Calculated properties

rev-vdW-DF2//r²SCAN+rVV10 run on initially unpassivated tungsten (110) surface with oxygen adsorbed to an areal density of 21.2 atoms/nm², reaction H2O(g) → O(surface) + H2(g), cell area 0.85 nm² (remark: r2SCAN+rVV10 missed its lab check; a rebuilt layer, which a real surface needn't reach; this coverage is unstable against its neighbours, or a lower structure was missed) finished: average reaction energy from zero to this coverage = -1.09 eV
r²SCAN ΔSCF on r²SCAN+rVV10 geometries run on clean (110)-oriented RuAl surface, N atom (bonded to 2 C and Zr; N-C 1.43 Å, N-Zr 2.08 Å) of intact adsorbed Zr(NMe2)4, coverage 1.00 × 10¹⁴ cm⁻² (remark: not checked against measurements) finished: N 1s binding energy plus the adsorbate-free surface's work function, minus the 1s binding energy of N bonded to 2 C and Zr in gas-phase Zr(NMe2)4 = -0.07 eV, initial-state part of the N 1s shift (relative to N bonded to 2 C and Zr in gaseous Zr(NMe2)4, after adding the adsorbate-free surface's work function) = 1.94 eV, final-state (screening) part of the N 1s shift (relative to N bonded to 2 C and Zr in gaseous Zr(NMe2)4, after adding the adsorbate-free surface's work function) = -2.01 eV
transition-state theory on r²SCAN+rVV10 run on a-HfO2 with an OH site density of 6.7 sites/nm², reaction O-H* + HfCp2Cl2 → O-Hf(C5H5)2Cl* + HCl (HfCp2Cl2 = dichlorobis(cyclopentadienyl)hafnium) at a full inhibitor layer of bis(dimethylamino)dimethylsilane (bound by SiMe2(NMe2)2 + H* → SiC4H12N* + C2H7N; 1.7 per nm²), 1.19 nm² supercell, gas pressure 10 Pa (remark: not checked against measurements; from a constrained structure, not a true saddle; one patch of a glass that a learned potential made; with estimated vibrations) finished: Arrhenius activation energy of the reaction from the adsorbed state at 250 °C = 1.30 eV, log10(A / s⁻¹) for the reaction from the adsorbed state at 250 °C = 13.4, log10(k/s⁻¹) from the adsorbed state at 250 °C = 0.9, log10 of the fraction of impinging molecules that react at 250 °C = -13.7
DFT-r2SCAN run on β-Si3N4 [P63/m, no. 176], Si_N-H_i, defect charge 0, N site with CN = 3, host d(N–Si) = 1.73–1.74 Å (remark: such values missed their lab check) finished: N 1s binding energy shift relative to defect-free bulk in the initial-state approximation (single atom 4.8 Å from the defect centre) = 0.47 eV
DD-RSH-CAM run on wurtzite CdSe [P63mc, no. 186], Ru_Cd finished: emission FWHM at 300 K for electron capture in charge state +1 = 0.27 eV
LAK ΔSCF on r²SCAN geometries run on amorphous In-Ga-Zn oxide (In:Ga:Zn = 2:1:2), O atom (of those within 4 Å) whose 1s level changes most at interstitial H (charge -1) (remark: not checked against measurements; a learned potential made the glass; some sites aren't minima in HSE06; some sites include a lasting rearrangement of the glass; most sites probably have a lower form) finished: 1σ width of the O 1s core-level shift (CLS) distribution for 16 sites = 0.34 eV
DFT-r2SCAN run on hexagonal VSi2 [P6222, no. 180], N_i (remark: not checked against measurements) finished: ΔE_f relative to the most stable N site (V-rich limit set by E_f = 0 for a native defect) = 0.00 eV, ΔE_f relative to the most stable N site (Si-rich limit set by E_f = 0 for a native defect) = 0.68 eV, relative formation energy of N (most stable site = 0) at chemical potentials midway between the two limits = 0.00 eV
r²SCAN+rVV10 run on a free-standing (110) film of 8 cation layers cut from polar orthorhombic (Pca21) Hf0.5Zr0.5O2, polar axis c, Hf and Zr in alternate planes, with 1 HF taken up on each face per 37 Å² cell (remark: not checked against measurements) finished: polar displacement ratio u_mid/u_bulk (mid-film component along u_bulk) = 91 %, magnitude of the in-plane relative cation–anion displacement in the middle of the slab = 0.263 Å, magnitude of the out-of-plane cation–anion polar displacement at the film center = 0.000 Å
HSE06 (partly with r²SCAN force constants) + T-matrix and Boltzmann transport run on zinc-blende GaAs, Mo_Ga, defect conc. 1E20/cm3, q = +1, 2 unpaired e⁻, excl. free-carrier scattering (remark: the same calculation in r2SCAN missed its lab check on dopants that give free carriers; the defect's scattering is probably a little low; leaves out scattering by the defect's spin or reorientation; from a small supercell, whose images affect the defect strongly) finished: avg. phonon-defect relaxation rate 1/τ_def (f = 0.5 THz) = 0.021 ns⁻¹, avg. phonon-defect relaxation rate 1/τ_def (f = 1 THz) = 0.41 ns⁻¹, avg. phonon-defect relaxation rate 1/τ_def (f = 1.5 THz) = 3.0 ns⁻¹, avg. phonon-defect relaxation rate 1/τ_def (f = 2 THz) = 26 ns⁻¹, avg. phonon-defect relaxation rate 1/τ_def (f = 3 THz) = 33 ns⁻¹, avg. phonon-defect relaxation rate 1/τ_def (f = 4 THz) = 6.4 ns⁻¹
ωB97M-V//r²SCAN+rVV10 run on amorphous Al2O3 with 7.2 OH per nm², reaction O-H* + GaMe3 → O-GaMe2* + CH4 (GaMe3 = trimethylgallium), 1.11 nm² cell (remark: r2SCAN+rVV10 missed its lab check on barriers; includes a surface proton's move; one patch of a glass that a learned potential made; the slab has a lower form) finished: E_TS − E_IS, with the adsorbed state as initial state (IS) = 0.62 eV
rev-vdW-DF2 run on the reaction Al(CH3)* → Al* + CH3* on Al/Rh-terminated RhAl(110) (remark: this method missed its lab check) finished: forward activation barrier from the adsorbed reactant = 1.46 eV
rev-vdW-DF2 run on Al(CH3)3 adsorbed on the Mo(110) surface precovered with 3.6 × 10^14 CH3/cm², A = 1.12 nm² (remark: this method missed its lab check on clean surfaces; an adsorbed state may be short-lived) finished: change in adsorption energy relative to the clean surface (positive = weaker binding) = 0.39 eV
r²SCAN-D4//ωB97X-D3(BJ) (ωB97X-V for some structures) run on intermediate of the gas-phase oxidative addition Ru(PhEt) + H2 → RuH2(PhEt), triplet, with both the old and the new bonds; PhEt: ethylbenzene (remark: not checked against measurements) finished: H − H(separated reactants) at 298 K = -97.8 kJ mol⁻¹
r²SCAN-D4//ωB97X-D3(BJ) run on gas-phase electron-impact dissociative ionization HfF4(AsH3) + e⁻ → F⁺ + HfF3(AsH3) + 2e⁻ (remark: not checked against measurements) finished: thermochemical threshold E_th(0 K) = 24.45 eV
DFT (LDA) run on Pca2₁ Hf0.5Zr0.5O2 with Gd on 12.5% and Ta on 12.5% of the cation sites, relaxed lattice parameters and positions (zero stress), one Hf12Zr12Gd4Ta4O64 SQS, no configurational averaging (remark: not checked against measurements) finished: Hill bulk modulus, B_H = 216 GPa, shear modulus G (VRH) = 106 GPa
RPBE run on isolated Ru adatom on a pseudomorphic Cu monolayer on Co(0001) (remark: the same calculation in r2SCAN+rVV10 missed its lab check on metal adatoms; the added element's arrangement is assumed) finished: E_ads (vs. isolated atom, negative = bound) = -2.862 eV
DFT-HSE06 run on P21/c Hf0.5Zr0.5O2 co-doped with 6.25% Gd and 3.12% Ce on the cation sublattice, charge-compensated by vacancies on 1.56% of O sites, relaxed lattice parameters and positions (zero stress), one Zr15Hf14Gd2CeO63 SQS, no configurational averaging (remark: not checked against measurements) finished: min(a_pc, b_pc, c_pc) = 5.189 Å, intermediate pseudo-cubic cell parameter = 5.206 Å, longest edge of the pseudocubic cell = 5.355 Å
DFT-HSE06 run on Al2O3 on the As-terminated GaAs(001) surface, As atom (bonded to 1 Al at 2.41 Å and 2 Ga at 2.42 to 2.43 Å; 0.7 Å into the GaAs from the interface) in a stack (remark: one small model of the interface) finished: ground-state IAO charge of As = -0.32 e
DFT-r2SCAN run on amorphous InGaZnO4 of low density (4.75 g/cm³), O atom (bonded to 1 In and 2 Zn; 2.62 Å from the defect) at interstitial H (charge -1; as a hydroxyl; nearest metals Ga at 2.5 Å, Zn at 2.5 Å, Ga at 2.9 Å, Zn at 2.9 Å and Zn at 3.2 Å) (remark: such values missed their lab check; a learned potential made the glass; metals trap two of the electrons, and in HSE06 such forms are almost never as stable as charge +1; includes a lasting rearrangement of the glass) finished: NQCC C_Q for ¹⁷O = -4.16 MHz, EFG asymmetry parameter η = 0.64
DFT-HSE06 run on wurtzite ZnO [P63mc, no. 186], Cu_Zn-V_Zn, charge +1, spin 2, about C1 symmetry, nucleus: O with 1 Cu at 1.82 Å and 2 Zn at 1.95 Å, 1.82 Å from the atom with the most spin (remark: the ground state is unsure; sensitive to the k-mesh) finished: smallest-magnitude principal value of the ¹⁷O hyperfine tensor = 3.02 MHz, ¹⁷O HFC principal value A_ii (second largest in magnitude) = 7.87 MHz, oxygen-17 hyperfine interaction tensor eigenvalue farthest from zero = -37.3 MHz, core-polarization contribution to the ¹⁷O isotropic hyperfine coupling constant = 14.6 MHz
HSE06 on r²SCAN geometries run on amorphous In-Ga oxide (In:Ga = 1:2), H atom (neighbours Ga at 1.56 Å (which has 3 O), Ga at 1.91 Å (4 O); nearest O at 2.39 and 2.49 Å; H at 2.23 Å) at an O vacancy holding two H (charge 0; as two H on metals; the missing O was bonded to 4 Ga; nearest metals Ga at 1.6 Å, Ga at 2.1 Å, Ga at 2.3 Å, Ga at 2.3 Å and Ga at 3.2 Å) (remark: such values missed their lab check, which had only other elements; a learned potential made the glass) finished: ²H NMR quadrupolar coupling parameter C_Q = 0.099 MHz, EFG asymmetry parameter η = 0.14
HSE06-D3(BJ)//r²SCAN+rVV10 with a CCSD(T) cluster correction run on α-cristobalite SiO2 cut along the (101) plane and hydroxylated to 4.9 Q³ Si–OH groups per nm², etch step (*O)3Si(OCH3) + HF(g) + H2O(g) → (*O)2SiF(OCH3) + *OH + H2O(g) (HF breaking the Si-O back bond, with H2O as the proton's relay), in-plane cell area of 1.63 nm² (remark: r2SCAN+rVV10 missed its lab check on barriers; the product is barely a minimum) finished: reverse barrier from the adsorbed products = 0.12 eV
DFT-PBEsol run on monoclinic Hf0.5Zr0.5O2, space group P21/c, with Ti substituted on 3.12% of the cation sublattice, relaxed lattice parameters and positions (zero stress), one Zr16Hf15TiO64 SQS, no configurational averaging (remark: not checked against measurements) finished: min(a_pc, b_pc, c_pc) = 5.103 Å, intermediate pseudo-cubic cell parameter = 5.186 Å, longest edge of the pseudocubic cell = 5.277 Å
PBEsol ΔSCF on r²SCAN geometries run on rutile SnO2, V_Sn, charge -4, atom: Sn with 6 O at 1.95 to 2.15 Å, 3.1 Å from the defect (remark: such values missed their lab check, which had only other elements) finished: Sn 3d core-level shift relative to the perfect crystal = -1.86 eV